| crystal | system | functional | shortest bond from adsorbate C to surface Ru [Å] | shortest bond from adsorbate H to surface Ru [Å] | largest change in C-C bond length on adsorption [Å] | largest change in C-H bond length on adsorption [Å] |
|---|---|---|---|---|---|---|
| 3-hexyne adsorbed on bare Ru(0001) | adsorbed without dissociation, 0.99/nm² | r2SCAN+rVV10 | 2.10 | 2.07 | 0.218 | 0.037 |